{"compound": "tetragonal MgTl2SiSe4", "space_group": "I-42m", "method": "GGA-PBEsol", "elastic Debye temperature [K]": 162.8}
{"compound": "rhombohedral Ca2SCl2", "space_group": "R-3m", "method": "r²SCAN+D4", "volume [Å³/atom]": 26.0}
{"compound": "monoclinic FeBi2HfO6", "space_group": "P2_1/c", "method": "PET-OMat-S (machine-learned potential)", "shear modulus (Hill average) [GPa]": 48.31, "Young's modulus (Hill average) [GPa]": 128.9, "Poisson's ratio (Hill average)": 0.334, "longitudinal speed of sound in a polycrystal [km/s]": 4.586, "transverse speed of sound in a polycrystal [km/s]": 2.288, "elastic Debye temperature [K]": 321.3}
{"compound": "rhombohedral MgAg3Ga3", "space_group": "R-3", "system": "neutral silver-on-magnesium antisite defect (Ag_Mg), supercell of 28 atoms", "method": "GGA-PBEsol", "mean outward shift of the defect site's first shell of neighbours [Å]": -0.028, "largest shift of a host atom [Å]": 0.183}